Simulation summary

compound & symmetry & system & theory & remark & result \\
\hline
SiMe3Cl adsorbed on Si(100)-(2×1), with one Cl on each dimer atom & - & coverage 0.85 per nm², intact & RPA+rSE@PBEsol//r2SCAN+rVV10 & not checked against measurements & adsorption energy (negative if bound) -0.29 eV \\
β-Si3N4(0001) (NH2: 6.0 nm⁻², NH: 6.0 nm⁻²) & - & etch step (*N)2(*NH)SiF + H2O(g) → (*N)2SiF(OH)···*NH2 (H2O adding across the Si-N back bond (to *NH); biaxially strained by -4%), 1.38 nm² cell & transition-state theory on RPBE//r2SCAN+rVV10 & r2SCAN+rVV10 missed its lab check on barriers & log10 of the rate of crossing the barrier in s⁻¹ (from the gas at 1 Torr, per free site, 25 °C) -35.5; log10 of the rate of crossing the barrier in s⁻¹ (from the gas at 1 Torr, per free site, 250 °C) -19.6; log10 of the rate of crossing the barrier in s⁻¹ (from the gas at 1 Torr, per free site, 600 °C) -11.1 \\
gas-phase ion-pair formation e⁻ + InMe2(PH3) → InMe2⁻ + PH3⁺ + e⁻ & - & - & CCSD(T)//ωB97X-D3(BJ) & not checked against measurements & thermochemical threshold energy at 0 K 8.72 eV \\
gallium arsenide (GaAs) & - & Ru incorporated on the Ga sublattice (Ru_Ga), net spin 0 μB at charge +1 and 1 μB at charge 0 & HSE06 hybrid DFT & such energies were too low in their lab check & vertical emission energy if radiative (electron capture at charge +1) 0.57 eV; vertical photoionization energy (electron release from charge 0) 0.91 eV; vertical emission energy if radiative (hole capture at charge 0) 0.44 eV; vertical photoionization energy (hole release from charge +1) 0.78 eV \\
cubic boron arsenide & - & Sn incorporated on the B sublattice (Sn_B), charge +1 & HSE06 hybrid DFT & from a small supercell, whose images affect the defect strongly & distance from Sn to As (the 4 nearest As) 2.41 Å; stretching force constant between Sn and As (the 4 nearest As) 14.5 eV/Å² \\
the gas-phase dissociative ionization e⁻ + HfF3(NMe2) → HfF2(NMe2) + F⁺ + 2 e⁻ & - & - & CCSD(T)//ωB97X-D3(BJ) & not checked against measurements & thermochemical threshold energy at 0 K 24.22 eV \\
formation of MoHClI4 from MoI4 and HCl by gas-phase oxidative addition & - & - & PBE0-D3(BJ)//ωB97X-D3(BJ) & the same calculation in ωB97M-V missed its lab check on transition metals' reaction enthalpies & reaction enthalpy at 298 K 92.3 kJ/mol \\
Y,Ga-codoped polar orthorhombic (Pca2_1) Hf0.5Zr0.5O2 with Y on 6.25% and Ga on 6.25% of the cation sites and compensating vacancies on 3.12% of the O sites & - & stress-free, one quasi-random Hf14Zr14Y2Ga2O62 cell, lowest unconstrained path found for polarization reversal in 32 formula units & HSE06 on r2SCAN+rVV10 geometries & not checked against measurements & switching barrier 37.8 meV per formula unit \\
molecular O2 at an interstitial site in a-Ga-Zn-O (Ga:Zn atomic ratio 1:2) & - & at a site beside a void where it rests at charge 0 as a triplet O2 molecule, with O bonded to no metal, and O bonded to Zn at 2.48 Å, Fermi level at the conduction band minimum, against O2 gas & r2SCAN meta-GGA & a learned potential made the glass; not checked against measurements, and a related check on crystals missed; without dispersion; one site in one model; includes a lasting rearrangement of the glass & formation energy (charge 0) -0.02 eV; formation energy (charge -2) -0.98 eV \\
isolated neutral Mg–Re atom pair & - & lowest electronic state found, the interaction energy over the bare nuclei's repulsion & scalar-relativistic r2SCAN & not checked against measurements & screening function (0.6 Å apart) 0.0331; screening function (0.7 Å apart) 0.0226; screening function (0.8 Å apart) 0.0161 \\
initially bare Al(100), after adsorbing 3.1 H per nm² & - & reaction 1/2 H2(g) → H(surface), 1.27 nm² cell & rev-vdW-DF2//r2SCAN+rVV10 & r2SCAN+rVV10 missed its lab check & mean reaction energy (from zero up to this coverage) 0.04 eV; mean reaction energy (from 0.8 per nm² up to this coverage) 0.02 eV \\
pentatungsten trisilicide (W5Si3) & I4/mcm & stoichiometric crystal & RPBE + transition-state theory with r2SCAN vibrations & the same calculation in r2SCAN missed its lab check on diffusion in compounds; leaves out a mechanism that could be faster; a lower path may exist & Arrhenius activation energy at 300 °C of the net-transport (not tracer) diffusivity of Si (along c) 1.62 eV; log10 of the net-transport (not tracer) diffusivity of Si in cm²/s at 100 °C (along c) -25.1; log10 of the net-transport (not tracer) diffusivity of Si in cm²/s at 300 °C (along c) -17.5; log10 of the net-transport (not tracer) diffusivity of Si in cm²/s at 400 °C (along c) -15.4 \\